Within evGW0, Mg2Ge3O8 in C2/m, monoclinic is found to have a theoretical band-gap energy of 6.6 eV.